Simulation summary

According to PBEsol, the Σ5 (210) symmetric tilt grain boundary about the [001] axis in L12 Al3Sc, with Ag substituting for Sc (0.89 at/nm² of solute) (remark: not checked against measurements) has a segregation energy from the same sort of site in bulk Al3Sc (negative if bound) (most stable site) of -0.97 eV.